BaCo3O5Sr [No. 44] was studied in PBEsol, where its density equals 6.367 g/cm³, its mean distance to the nearest neighbour equals 2.056 Å, its lattice constant a equals 3.591 Å, its lattice constant b equals 3.961 Å, its lattice constant c equals 17.67 Å and its mean distance from Sr to its 8 nearest neighbours equals 2.679 Å.